{"compound": "freestanding (110)-oriented tetragonal Hf0.5Zr0.5O2 (P42/nmc) thin film with a thickness of 6 cation layers", "system": "cations ordered in alternating Hf and Zr planes, 2 H2O added to each face of the 26 Å² surface cell, Miller indices for a 3.6 × 3.6 × 5.2 Å cell", "method": "r2SCAN+rVV10", "remark": "not checked against measurements; it may have no barrier to the lower form; only metastable", "interlayer relaxation between cation layers 1 and 2 relative to the bulk (numbered from the surface, averaged over both faces) [%]": 0.0, "interlayer relaxation between cation layers 2 and 3 relative to the bulk (numbered from the surface, averaged over both faces) [%]": -0.3, "interlayer relaxation between cation layers 3 and 4 relative to the bulk (numbered from the surface, averaged over both faces) [%]": 0.1}
{"compound": "free-standing (001) slab of monoclinic (P21/c) HfO2 with 6 cation layers", "system": "1×2 surface cell, no adsorbates", "method": "r2SCAN+rVV10", "remark": "this method missed its lab check", "interlayer relaxation between cation layers 1 and 2 relative to the bulk (numbered from the surface, averaged over both faces) [%]": 0.8, "interlayer relaxation between cation layers 2 and 3 relative to the bulk (numbered from the surface, averaged over both faces) [%]": 0.9, "interlayer relaxation between cation layers 3 and 4 relative to the bulk (numbered from the surface, averaged over both faces) [%]": 0.9}
{"compound": "a free-standing (100) film of 2 cation layers cut from antipolar orthorhombic (Pbca) ZrO2", "system": "indexed on a 10.1 × 5.3 × 5.1 Å cell, bare", "method": "r2SCAN+rVV10", "remark": "this method missed its lab check", "interlayer relaxation between cation layers 1 and 2 relative to the bulk (numbered from the surface, averaged over both faces) [%]": -6.8}